Q: What does r2SCAN meta-GGA give for Al on Zn's site next to N on Se's site in zinc-blende ZnSe (space group F-43m) (charge 0, C3v symmetry, atom: the defect's N, with 1 Al and 3 Zn as neighbours)?
A: The Einstein wavenumber ν̃_E in the stiffest direction with the remaining atoms held fixed is 608 cm⁻¹, the ν̃_E (intermediate-stiffness axis, all other atoms fixed) is 465 cm⁻¹ and the single-atom vibrational frequency in the softest direction with all other atoms frozen is 465 cm⁻¹.

Q: What does HSE06 at r²SCAN's lattice give for the aluminum–boron complex (Al(C)–B(C)) in diamond (C) (charge -1, C3v symmetry, atom: the defect's B, with 3 C and 1 Al as neighbours)?
A: The Einstein wavenumber ν̃_E in the stiffest direction with the remaining atoms held fixed is 1043 cm⁻¹.

Task: estimate the r2SCAN meta-GGA result for the fluorine–vacancy complex (F(N)–V(Ga)) in GaN (charge +1, Cs symmetry, atom: the defect's F, with 3 Ga as neighbours) (remark: the ground state's spin is unsure).
Answer: Einstein wavenumber ν̃_E in the stiffest direction with the remaining atoms held fixed 298 cm⁻¹, ν̃_E (intermediate-stiffness axis, all other atoms fixed) 283 cm⁻¹ and single-atom vibrational frequency in the softest direction with all other atoms frozen 232 cm⁻¹

Task: estimate the r2SCAN meta-GGA result for the fluorine–sodium complex (F(O)–Na(Zn)) in ZnO (charge 0, Cs symmetry, atom: the defect's F, with 3 Zn and 1 Na as neighbours).
Answer: Einstein wavenumber ν̃_E in the stiffest direction with the remaining atoms held fixed 293 cm⁻¹, ν̃_E (intermediate-stiffness axis, all other atoms fixed) 280 cm⁻¹ and single-atom vibrational frequency in the softest direction with all other atoms frozen 269 cm⁻¹

Q: What does RPBE at r²SCAN's lattice give for the scandium–silicon complex (Sc(Al)–Si(Al)) in AlN (charge +1, C1 symmetry, atom: the defect's Si, with 4 N as neighbours)?
A: The Einstein wavenumber ν̃_E in the stiffest direction with the remaining atoms held fixed is 565 cm⁻¹.

Q: What does r2SCAN meta-GGA give for O on As's site next to a vacancy of Ga in zinc-blende GaAs (space group F-43m) (charge -2, C3v symmetry, atom: the defect's O, with 3 Ga as neighbours) (remark: the cell may be too small)?
A: The Einstein wavenumber ν̃_E in the stiffest direction with the remaining atoms held fixed is 389 cm⁻¹, the ν̃_E (intermediate-stiffness axis, all other atoms fixed) is 389 cm⁻¹ and the single-atom vibrational frequency in the softest direction with all other atoms frozen is 258 cm⁻¹.

Q: What does r2SCAN meta-GGA give for interstitial H in Cu2O (space group Pn-3m) (charge 0, D2d symmetry, atom: the defect's H, with 4 Cu as neighbours)?
A: The Einstein wavenumber ν̃_E in the stiffest direction with the remaining atoms held fixed is 1104 cm⁻¹, the ν̃_E (intermediate-stiffness axis, all other atoms fixed) is 650 cm⁻¹ and the single-atom vibrational frequency in the softest direction with all other atoms frozen is 642 cm⁻¹.

Task: estimate the r2SCAN meta-GGA result for the carbon–tungsten complex (C(O)–W(Hf)) in HfZrO4 (space group Pc, #7) (polar orthorhombic phase, Hf and Zr in alternate (001) planes, charge -2, at a 4-fold site of O, C1 symmetry, atom: the defect's C, with 1 W, 2 Zr, 1 Hf and 4 O as neighbours).
Answer: Einstein wavenumber ν̃_E in the stiffest direction with the remaining atoms held fixed 898 cm⁻¹, ν̃_E (intermediate-stiffness axis, all other atoms fixed) 629 cm⁻¹ and single-atom vibrational frequency in the softest direction with all other atoms frozen 567 cm⁻¹

Q: What does r2SCAN meta-GGA give for Zr on La's site next to interstitial H in hexagonal La2O3 (space group P-3m1) (charge +2, C1 symmetry, atom: the defect's H, with 1 O, 1 Zr and 2 La as neighbours) (remark: the structure may be metastable in r2SCAN; further local modes may be missing)?
A: The Einstein wavenumber ν̃_E in the stiffest direction with the remaining atoms held fixed is 3074 cm⁻¹, the ν̃_E (intermediate-stiffness axis, all other atoms fixed) is 1082 cm⁻¹ and the single-atom vibrational frequency in the softest direction with all other atoms frozen is 891 cm⁻¹.

Q: What does PBEsol at r²SCAN's lattice give for a substitutional sulfur impurity at the oxygen site in alpha-quartz SiO2 (space group P3221, #154) (charge 0, C1 symmetry, atom: the defect's S, with 2 Si as neighbours)?
A: The Einstein wavenumber ν̃_E in the stiffest direction with the remaining atoms held fixed is 470 cm⁻¹.

Q: What does r2SCAN meta-GGA give for the carbon–carbon complex (C(B)–C(N)) in BN (space group F-43m, #216) (charge 0, C3v symmetry, atom: the other of the defect's two C, with 1 C and 3 N as neighbours)?
A: The Einstein wavenumber ν̃_E in the stiffest direction with the remaining atoms held fixed is 1021 cm⁻¹, the ν̃_E (intermediate-stiffness axis, all other atoms fixed) is 898 cm⁻¹ and the single-atom vibrational frequency in the softest direction with all other atoms frozen is 891 cm⁻¹.

Q: What does r2SCAN meta-GGA give for the hydrogen interstitial in GaP (charge +1, C3v symmetry, atom: the defect's H, with 1 P and 1 Ga as neighbours)?
A: The Einstein wavenumber ν̃_E in the stiffest direction with the remaining atoms held fixed is 2354 cm⁻¹, the ν̃_E (intermediate-stiffness axis, all other atoms fixed) is 356 cm⁻¹ and the single-atom vibrational frequency in the softest direction with all other atoms frozen is 354 cm⁻¹.

Q: What does r2SCAN meta-GGA give for N on O's site next to Ti on Zr's site in monoclinic ZrO2 (space group P21/c) (charge +3, at a 3-fold site of O, C1 symmetry, atom: the defect's N, with 2 O, 1 Ti and 2 Zr as neighbours)?
A: The Einstein wavenumber ν̃_E in the stiffest direction with the remaining atoms held fixed is 755 cm⁻¹, the ν̃_E (intermediate-stiffness axis, all other atoms fixed) is 669 cm⁻¹ and the single-atom vibrational frequency in the softest direction with all other atoms frozen is 542 cm⁻¹.

Task: estimate the r2SCAN meta-GGA result for C on S's site next to N on S's site in 2H-MoS2 (space group P63/mmc) (2H polytype, at the measured lattice, charge -1, C3v symmetry, atom: the defect's C, with 1 N and 3 Mo as neighbours).
Answer: Einstein wavenumber ν̃_E in the stiffest direction with the remaining atoms held fixed 711 cm⁻¹, ν̃_E (intermediate-stiffness axis, all other atoms fixed) 708 cm⁻¹ and single-atom vibrational frequency in the softest direction with all other atoms frozen 589 cm⁻¹

Task: estimate the r2SCAN meta-GGA result for C on Ge's site next to Sn on Ge's site in diamond-cubic Ge (space group Fd-3m) (at the measured lattice, charge 0, C3v symmetry, atom: the defect's C, with 3 Ge and 1 Sn as neighbours).
Answer: Einstein wavenumber ν̃_E in the stiffest direction with the remaining atoms held fixed 511 cm⁻¹, ν̃_E (intermediate-stiffness axis, all other atoms fixed) 510 cm⁻¹ and single-atom vibrational frequency in the softest direction with all other atoms frozen 507 cm⁻¹

Q: What does PBEsol at r²SCAN's lattice give for the tin–lithium complex (Sn(Si)–Li(i)) in Si (charge +1, C2v symmetry, atom: the defect's Li, with 9 Si and 1 Sn as neighbours)?
A: The Einstein frequency along the stiffest axis (all other atoms fixed, 64-site supercell, single k-point) is 398 cm⁻¹.

Q: What does HSE06 at r²SCAN's lattice give for the lanthanum–silicon complex (La(Hf)–Si(Hf)) in hafnon (HfSiO4) (charge -2, C1 symmetry, atom: the defect's Si, with 3 O as neighbours)?
A: The Einstein wavenumber ν̃_E in the stiffest direction with the remaining atoms held fixed is 499 cm⁻¹.

Q: What does r2SCAN meta-GGA give for B on Mg's site next to Ti on Mg's site in MgO (space group Fm-3m) (charge +1, C1 symmetry, atom: the defect's B, with 3 O and 3 Mg as neighbours)?
A: The Einstein wavenumber ν̃_E in the stiffest direction with the remaining atoms held fixed is 1034 cm⁻¹, the ν̃_E (intermediate-stiffness axis, all other atoms fixed) is 994 cm⁻¹ and the single-atom vibrational frequency in the softest direction with all other atoms frozen is 640 cm⁻¹.

Q: What does PBEsol at r²SCAN's lattice give for the sulfur–zinc complex (S(As)–Zn(Ga)) in CuAu-type InGaAs2 (In and Ga in alternate (001) planes (the real alloy is mostly random), charge 0, Cs symmetry, atom: the defect's S, with 1 Ga, 1 Zn and 2 In as neighbours)?
A: The Einstein frequency along the stiffest axis (all other atoms fixed, 64-site supercell, single k-point) is 239 cm⁻¹.

Q: What does r2SCAN meta-GGA give for the carbon–silicon complex (C(Si)–Si(C)) in 4H-SiC (4H polytype, charge +1, Cs symmetry, atom: the defect's C, with 3 C and 1 Si as neighbours)?
A: The Einstein wavenumber ν̃_E in the stiffest direction with the remaining atoms held fixed is 877 cm⁻¹, the ν̃_E (intermediate-stiffness axis, all other atoms fixed) is 644 cm⁻¹ and the single-atom vibrational frequency in the softest direction with all other atoms frozen is 585 cm⁻¹.

Task: estimate the r2SCAN meta-GGA result for the titanium–hydrogen complex (Ti(Hf)–H(i)) in monoclinic HfO2 (charge 0, C1 symmetry, atom: the defect's H, with 1 O and 1 Ti as neighbours).
Answer: Einstein wavenumber ν̃_E in the stiffest direction with the remaining atoms held fixed 3243 cm⁻¹, ν̃_E (intermediate-stiffness axis, all other atoms fixed) 916 cm⁻¹ and single-atom vibrational frequency in the softest direction with all other atoms frozen 832 cm⁻¹

Task: estimate the r2SCAN meta-GGA result for the fluorine–silicon complex (F(O)–Si(Y)) in cubic Y2O3 (space group Ia-3, #206) (charge +2, C1 symmetry, atom: the defect's F, with 3 Y and 2 O as neighbours).
Answer: Einstein wavenumber ν̃_E in the stiffest direction with the remaining atoms held fixed 414 cm⁻¹, ν̃_E (intermediate-stiffness axis, all other atoms fixed) 294 cm⁻¹ and single-atom vibrational frequency in the softest direction with all other atoms frozen 216 cm⁻¹

Q: What does r2SCAN meta-GGA give for the tin–oxygen complex (Sn(In)–O(i)) in bixbyite In2O3 (charge +1, C1 symmetry, atom: the defect's O, with 1 O, 1 Sn and 1 In as neighbours)?
A: The Einstein wavenumber ν̃_E in the stiffest direction with the remaining atoms held fixed is 718 cm⁻¹, the ν̃_E (intermediate-stiffness axis, all other atoms fixed) is 528 cm⁻¹ and the single-atom vibrational frequency in the softest direction with all other atoms frozen is 208 cm⁻¹.

Q: What does r2SCAN meta-GGA give for the nitrogen–nitrogen complex (N(O)–N(O)) in cubic Sc2O3 (charge +1, C2 symmetry, atom: one of the defect's two N, with 1 N and 3 Sc as neighbours)?
A: The Einstein wavenumber ν̃_E in the stiffest direction with the remaining atoms held fixed is 817 cm⁻¹, the ν̃_E (intermediate-stiffness axis, all other atoms fixed) is 486 cm⁻¹ and the single-atom vibrational frequency in the softest direction with all other atoms frozen is 292 cm⁻¹.